First-principles data

- Er1 Ge1 S1 (P4/nmm): LDA (VWN) density of electronic states g(E) within roughly 0.2 eV on either side of the Fermi level 3.953 states/eV per atom, near-EF spin polarization -87.47 %, maximum spin magnetic moment on a single atom 2.534 μ_B
- Se2 Ta1 Te2 W1 (P3m1), (0001)-plane biaxial strain: +0.5%: DFT-HSE06 density of electronic states g(E) within roughly 0.2 eV on either side of the Fermi level 0.385 states/eV per atom
- Ag2 As3 Cu1 Sr3 (R32), (10-10)-plane biaxial strain: -1%: DFT-PBEsol density of electronic states g(E) within roughly 0.2 eV on either side of the Fermi level 0.195 states/eV per atom, E(ε) − E(0) 1.690 meV per atom, mean in-plane stress (negative in compression) -1.183 GPa
- N4 Nb2 V1 Zr1 (P3m1): OFR2 density of electronic states g(E) within roughly 0.2 eV on either side of the Fermi level 0.267 states/eV per atom
- Cr1 Mo1 Ta4 Ti4 (P-1): HSE12 density of electronic states g(E) within roughly 0.2 eV on either side of the Fermi level 0.735 states/eV per atom
- Ag1 Pd1 Sc2 (Fm-3m): TPSS density of electronic states g(E) within roughly 0.2 eV on either side of the Fermi level 0.809 states/eV per atom, average electron speed at the Fermi level 4.755 10⁵ m/s
- Mo3Pb (Pm-3n): DFT-PBEsol density of electronic states g(E) within roughly 0.2 eV on either side of the Fermi level 0.643 states/eV per atom, GH 91.44 GPa, Young's modulus (Voigt–Reuss–Hill average) 241.3 GPa, stiffness matrix element C11 381.2 GPa, stiffness matrix element C12 143.1 GPa, stiffness matrix element C44 76.57 GPa
- Cr1 N3 Ti1 W1 (P3m1): DFT-HSE06 density of electronic states g(E) within roughly 0.2 eV on either side of the Fermi level 0.296 states/eV per atom, GH 244.2 GPa, Young's modulus (Voigt–Reuss–Hill average) 595.2 GPa, stiffness matrix element C11 689.5 GPa, stiffness matrix element C12 189.4 GPa, stiffness matrix element C13 145.8 GPa
- Ga1 Pd1 Sc1 (Cmcm): DFT-HSE06 density of electronic states g(E) within roughly 0.2 eV on either side of the Fermi level 0.271 states/eV per atom
- Co2HfSi2 (I4/mmm), at 6 GPa: WC density of electronic states g(E) within roughly 0.2 eV on either side of the Fermi level 0.476 states/eV per atom
- TaRuAl (I4mm): MS2 density of electronic states g(E) within roughly 0.2 eV on either side of the Fermi level 0.472 states/eV per atom, average electron speed at the Fermi level 3.232 10⁵ m/s
- Al1 Nb1 W2 (P42/mmc): DFT-HSE06 (remark: doubtful) density of electronic states g(E) within roughly 0.2 eV on either side of the Fermi level 0.314 states/eV per atom
- Al5 Ta1 (P4/mmm): r2SCAN+SOC density of electronic states g(E) within roughly 0.2 eV on either side of the Fermi level 0.542 states/eV per atom
- Ba2Ni2SnSbGe4 (Amm2), on the lattice of Ba2Pt2SnSbGe4: optB86b-vdW density of electronic states g(E) within roughly 0.2 eV on either side of the Fermi level 0.400 states/eV per atom
- WC-type MoN (P-6m2): DFT-HSE06 density of electronic states g(E) within roughly 0.2 eV on either side of the Fermi level 0.426 states/eV per atom, average electron speed at the Fermi level 8.081 10⁵ m/s
- Pt3 Se4 Te2 (P3m1): OFR2 density of electronic states g(E) within roughly 0.2 eV on either side of the Fermi level 0.309 states/eV per atom
- Al2 Si1 (P4/nmm), lattice fixed to that of Mg2Si: LDA+SOC density of electronic states g(E) within roughly 0.2 eV on either side of the Fermi level 0.521 states/eV per atom
- Al2 Ca1 Ru1 (P4/mmm): SOGGA11 density of electronic states g(E) within roughly 0.2 eV on either side of the Fermi level 0.349 states/eV per atom, average electron speed at the Fermi level 4.685 10⁵ m/s, GH 52.59 GPa, Young's modulus (Voigt–Reuss–Hill average) 126.8 GPa, stiffness matrix element C11 163.4 GPa, stiffness matrix element C12 41.52 GPa
- C1 N3 Ta3 W1 (Pm): DFT (LDA) density of electronic states g(E) within roughly 0.2 eV on either side of the Fermi level 0.077 states/eV per atom
- Ni2Si (P-62m): DFT (LDA) density of electronic states g(E) within roughly 0.2 eV on either side of the Fermi level 0.390 states/eV per atom
- C1 Mg1 Sc1 Zr2 (P4/mmm): DFT-r2SCAN density of electronic states g(E) within roughly 0.2 eV on either side of the Fermi level 0.477 states/eV per atom, direction-averaged Drude plasma frequency 3.090 eV, free-carrier plasma energy in the ab plane 3.200 eV, Drude plasma energy ħω_p along the c axis 2.855 eV, directionally averaged resistivity–mean free path product 20.64 10⁻¹⁶ Ω m², basal-plane ρλ 19.50 10⁻¹⁶ Ω m²
- Ni2Cu2Ge (P-3m1), on the lattice of Ni2Zn2Ge: DFT (LDA) density of electronic states g(E) within roughly 0.2 eV on either side of the Fermi level 0.578 states/eV per atom
- Se3 Sn2 Te1 (P3m1): rev-vdW-DF2 density of electronic states g(E) within roughly 0.2 eV on either side of the Fermi level 0.286 states/eV per atom, GH 12.14 GPa, Young's modulus (Voigt–Reuss–Hill average) 31.98 GPa, stiffness matrix element C11 71.83 GPa, stiffness matrix element C12 27.83 GPa, stiffness matrix element C13 21.15 GPa
- Bi1 P1 Tl2 (I-42d): r2SCAN+SOC density of electronic states g(E) within roughly 0.2 eV on either side of the Fermi level 0.120 states/eV per atom